Computed values

## MgTa4N3 (P-1)
DFT-r2SCAN results
D_calc: 13.07 g/cm^3
ΔE vs. competing phases: 111 meV/atom
cohesive energy per atom: 6.99 eV/atom
density of states at the Fermi energy: 0.33 per eV per atom

## SrF₂(110) [Fm3̄m] on a Sr₂SnS₄(010) [Ama2] substrate
r2SCAN+rVV10 with HSE06 band edges results
valence band lineup (SrF₂ measured from Sr₂SnS₄): -3.75 eV
conduction band lineup (SrF₂ measured from Sr₂SnS₄): 1.73 eV